the reaction SiH3CH3* → CH3* + SiH3* on Si-terminated CoSi2(111) precovered with 3.4 acac per nm² (1.49 nm² cell, acac: acetylacetonate) was studied in harmonic transition-state theory on RPBE//rev-vdW-DF2 (remark: the layer has a lower arrangement that the search missed; the surface itself rearranges; the layer rearranges into a higher form than its reference, and a lower one may exist; the barrier may be too low, as DFT didn't follow the whole path), where its log10 of the reaction probability per collision from the gas (300 °C, if the layer doesn't block it) equals -26.2.

Within optB88-vdW//rev-vdW-DF2, the dissociation of adsorbed SiH4 into adsorbed SiH3 and H on Cl-precovered Mo(321) (7.2 Cl atoms per nm²) (1.11 nm² surface supercell) (remark: the same calculation in rev-vdW-DF2 missed its lab check on clean surfaces' barriers; the clean surface's value is doubtful) is found to have an energy of the transition state less that on the clean surface, both relative to the gas of 1.32 eV.

Within r2SCAN on HSE06 geometries, Ca on Si's site in 4H-SiC in P63mc (4H polytype, charge +1, spin 3/2, on the quasi-cubic site of Si, about Cs symmetry, nucleus: C with 4 Si at 1.88 to 1.89 Å, 2.86 Å from the atom with the most spin, mean of 2 alike) (remark: a state with opposed spins is lower; the ground state is unsure) is found to have a net spin on the atom (in its Voronoi cell) of 0.056 electrons.

The reaction H2(g) → H* + H* (dissociative adsorption) at the two atoms of one dimer (bare As and bare As) on clean InAs(001)-β2(2×4) (the dimer is a top one, 2.96 nm² cell) was studied in transition-state theory on rev-vdW-DF2//r2SCAN+rVV10 (remark: r2SCAN+rVV10 missed its lab check on barriers), where its log10 of the rate of crossing the barrier in s⁻¹ (from the gas at 1 Torr, per free site, 400 °C) equals -10.5, its log10 of the rate of crossing the barrier in s⁻¹ (from the gas at 1 Torr, per free site, 550 °C) equals -7.7 and its log10 of the rate of crossing the barrier in s⁻¹ (from the gas at 1 Torr, per free site, 700 °C) equals -5.8.

Within HSE06 ΔSCF on r2SCAN+rVV10 geometries, a surface O atom (bonded to 3 Al, and to Ti of the adsorbate; 0.1 Å below the adsorbate-free surface's top heavy atom; one of 3 alike) beside intact adsorbed TiF4 on clean α-Al2O3(0001) (at a coverage of 0.73/nm²) (remark: its lab check passed, but had no case like this; partly dissociated, with a bond stretched by over 18%) is found to have a core-level O 1s binding energy (from the vacuum level of the adsorbate-free surface, calibrated to one measured line) of 536.40 eV and a core-level O 1s binding-energy shift (relative to the substrate's own line) of 1.16 eV.

NH2 on clean monoclinic ZrO2(001) (intact molecule, surface coverage 0.93 nm^-2) was studied in rev-vdW-DF2//r2SCAN+rVV10 (remark: not checked against measurements; the surface is metastable, as it has a lower form), where its adsorption energy (negative if bound) equals -1.71 eV.

the reaction Co(CO)4* + O* → Co(CO)3* + CO2* on Co(0001) was studied in r2SCAN+rVV10//rev-vdW-DF2 (remark: the same calculation in rev-vdW-DF2 missed its lab check; a ligand is bound by another atom than usual; its magnetic state may differ from rev-vdW-DF2's; a lower path, on which other bonds change too, may exist; only an estimate, as no saddle converged), where its activation barrier from the separately adsorbed reactants equals 1.87 eV.

Zn2SnO4 (P4122):Al_Zn 6.25%, 1.5×10²¹ cm⁻³ (ordered array of neutral impurities, 6 nearest-neighbor O, pure host's r2SCAN lattice, local symmetry 2, spin-orbit coupling neglected) was studied in LAK on r2SCAN geometries (remark: the same calculation in HSE06 missed its lab check), where its optical effective mass along c (undoped host with as many electrons in rigid bands) equals 0.460 m_e and its optical effective mass perpendicular to c (undoped host with as many electrons in rigid bands) equals 0.470 m_e.

Within r²SCAN, the (20-21)[1-210] symmetric tilt grain boundary in hcp Ru (pulled along its normal at 0 K with the lateral lattice held, 44-site bicrystal 2.7 Å across at its narrowest with boundaries 13 Å apart) (remark: not checked against measurements) is found to have a change in the ideal tensile strength from the perfect crystal's (that being pulled the same way in its smallest cell) of -26.5 %.

An In atom (bonded to 5 O; to 6 O without the defect; 2.52 Å from the defect) at an O vacancy (charge +2; the missing O was bonded to 2 In and 2 Zn; nearest metals In at 2.1 Å, Zn at 2.4 Å, In at 2.5 Å, Zn at 2.7 Å and Zn at 2.9 Å) in amorphous multicomponent oxide with In, Ga and Zn cations in a mole ratio of 5:1:3 was studied in HSE06 on r2SCAN geometries (remark: such values missed their lab check, which had only other elements; a learned potential made the glass; includes a lasting rearrangement of the glass), where its quadrupole coupling C_Q of ¹¹⁵In equals 216 MHz.

The reaction Hf-O + HBr → Hf-Br + H-O of one molecule with one Hf-O bond in amorphous HfSiO4 network (at one 1.99 Å bond selected for a low transition-state energy, attacked Hf coordinated by 5 O, leaving O by 1 Si and 1 Hf, Hf–O–Si angle 109°) was studied in r2SCAN+rVV10 (remark: this method missed its lab check on reaction energies; a learned potential made the glass; other bonds change too; the search is unsure in glasses with a metal; the attacked bond doesn't fully break), where its reaction energy (from the free gas and the empty glass, negative if favourable) equals -0.81 eV.

The reaction Ti-O + H2S → Ti-SH + H-O of one molecule with one Ti-O bond in amorphous TiO2 network (bond selected as typical, Ti–O distance 1.94 Å, first shell of 6 O for the attacked Ti and 3 Ti for the leaving O, Ti–O–Ti angles involving the bond 113°, 134°) was studied in PBE0-D3(BJ) on r2SCAN+rVV10 geometries (remark: the same calculation in r2SCAN+rVV10 missed its lab check on reaction energies; a learned potential made the glass; other bonds change too; the search is unsure in glasses with a metal; the molecule splits at another bond first), where its reaction energy (from the free gas and the empty glass, negative if favourable) equals 1.47 eV.

Within PBEsol ΔSCF on r2SCAN+rVV10 geometries, a surface Ga atom (bonded to 3 N, and to I of the adsorbate; 0.2 Å below the adsorbate-free surface's top heavy atom; one of 2 alike) beside intact adsorbed SiH2I2 on clean (10-10)-oriented GaN surface (at a coverage of 1.01/nm²) (remark: its lab check passed, but had no case like this; its calibration, in a metal, may not carry over; at best metastable, as a reacted form is lower) is found to have a core-level Ga 2p3/2 binding energy (from the vacuum level of the adsorbate-free surface, calibrated to one measured line) of 1121.98 eV.

the surface reaction CHCC(O)CHCHCC_ads → CCCHCHCO_ads + CHC_ads over Rh(100) was studied in rev-vdW-DF2, where its C-C distance in the transition state (breaking bond) equals 1.95 Å, its magnitude of the transition state's imaginary frequency (rigid slab) equals 513 cm-1, its net Bader charge on the adsorbate in the transition state equals -0.97 e and its zero-point correction to the forward barrier equals -0.08 eV.

Within rev-vdW-DF2 with spin-orbit coupling, AlSe/HfSe2 bilayer with AlSe in the GaSe structure on top, antiparallel, AbC AccA stacking (stacking sequence read from the bottom up, capital letters denote anions, lattice-matched by strain) (remark: not checked against measurements) is found to have a valence band maximum relative to the vacuum above (at Γ) of -5.433 eV, a share of the valence band maximum on layer 1 from the bottom of 100 %, a share of the valence band maximum on layer 2 from the bottom of 0.00 %, a conduction band minimum relative to the vacuum above (at M) of -5.096 eV, a share of the conduction band minimum on layer 1 from the bottom of 99 % and a share of the conduction band minimum on layer 2 from the bottom of 1 %.

Within LAK on r2SCAN geometries, an O atom (bonded to 2 In and 1 Ga at 1.85 to 2.49 Å) in amorphous multicomponent oxide with In, Ga and Zn cations in a mole ratio of 4:1:1 (sample 7, generated by quenching, no defect introduced) (remark: such values missed their lab check; a learned potential made the glass) is found to have a quadrupole coupling C_Q of ¹⁷O of 3.79 MHz.

Within GGA-PBEsol, a superlattice of alternating rutile TiO2 and ZrO2 layers in the (101) orientation (layers alternately 2 and 2 cation planes thick, stress-free, space group P21/c, axes in the ideal rutile setting, mechanically clamped single-domain response at 0 K) (remark: the same calculation in r2SCAN+rVV10 missed its lab check; undoped rutile TiO2 comes out much too soft) is found to have a lowest principal static permittivity of 47.4, a middle principal static permittivity of 68.2 and a highest principal static permittivity of 95.9.

the elementary step HCOOH* → CHOH* + O* on CH2CHCH2-covered Ir(211) with 1.8 preadsorbed CH2CHCH2 per nm² (1.09 nm² surface supercell) was studied in harmonic transition-state theory on RPBE//rev-vdW-DF2, where its log10 of the forward rate constant in s⁻¹ (200 °C) equals 4.0, its log10 of the forward rate constant in s⁻¹ (300 °C) equals 5.5, its log10 of the forward rate constant in s⁻¹ (400 °C) equals 6.5 and its log10 of the backward rate constant in s⁻¹ (300 °C, per site at unit coverages) equals 0.5.

Within r²SCAN, N on Se's site next to P on Se's site in 2H-WSe2 in P63/mmc (2H polytype, at the measured lattice, charge 0, C1 symmetry, local vibrational mode: the 7th highest of 7, mostly of atoms other than the defect's N and P, in a phonon gap) is found to have a share of the mode's kinetic energy (on a W 1.99 Å from the defect's N) of 0.23, a share of the mode's kinetic energy (on a W 1.98 Å from the defect's N) of 0.23 and a share of the mode's kinetic energy (on a W 2.02 Å from the defect's N) of 0.17.

The 11 O atoms (those within 4 Å of the defect) at an O vacancy (charge +2; the missing O was bonded to 3 In and 1 Zn; nearest metals In at 2.5 Å, In at 2.6 Å, Zn at 2.7 Å, In at 2.9 Å and In at 3.4 Å) in amorphous multicomponent oxide with In, Ga and Zn cations in a mole ratio of 3:1:1 was studied in r²SCAN (remark: not checked against measurements; a learned potential made the glass; without the cell's charged background, about 0.2 eV higher per unit of positive charge), where its mean initial-state O 1s binding-energy shift (relative to the same atoms without the defect) equals 0.35 eV.

Within HSE06, Pt on Ga's site in zinc-blende GaP in F-43m (in its lowest form at each charge) (remark: the spin is unsure; not checked against measurements) is found to have a lowest principal value of the elastic dipole (positive if it expands the crystal) (charge +1, Fermi level at the valence band top) of -4.5 eV, a middle principal value of the elastic dipole (positive if it expands the crystal) (charge +1, Fermi level at the valence band top) of -4.5 eV and a highest principal value of the elastic dipole (positive if it expands the crystal) (charge +1, Fermi level at the valence band top) of 6.1 eV.

Within r²SCAN, vacancy-mediated vanadium diffusion on the Ta sublattice in θ-tantalum(III) nitride in P-6m2, hexagonal (path: the lowest for long-range travel within one plane) (remark: not checked against measurements) is found to have a migration barrier of 3.40 eV, a migration volume (positive if pressure raises the barrier) of 3.3 Å³, a slope of the migration barrier with tensile biaxial strain in the (001) plane of -175 meV/%, a slope of the migration barrier with tensile strain under uniaxial stress along [100] (minimum over orientations) of -118 meV/% and a slope of the migration barrier with tensile strain under uniaxial stress along [100] (maximum over orientations) of 50 meV/%.

The band of the O-H stretch of OH bonded to Zr (one mode per cell) at the reacting site after the step Zr-O-H* + Hf(NMe2)4 → Zr-O-Hf(NMe2)3* + HNMe2 (earlier: ZrCl4 binds at O-H and loses Cl as HCl, then H2O replaces the grafted group's Cl with OH, releasing HCl (three times)) on Q³ α-cristobalite SiO2(101) surface (4.9 SiOH nm⁻²) (1.6 nm² supercell) was studied in rev-vdW-DF2 (remark: such values missed their lab check in r2SCAN+rVV10; the product may have lower forms), where its harmonic wavenumber equals 3726 cm-1.

Within r2SCAN+rVV10, an O atom (in O3Ru; bonded to Ru, and to P and In of the surface) of reacted RuO4 (split into O3Ru (on In and P) and O (on In and P)) on clean (110)-oriented InP surface (at a coverage of 0.68/nm²) (remark: other products may be lower) is found to have a bond length O-Ru of 2.06 Å, a bond length O-P (to the surface) of 1.62 Å, a bond length O-In (to the surface) of 2.22 Å and a height above the adsorbate-free surface's top heavy atom of -0.6 Å.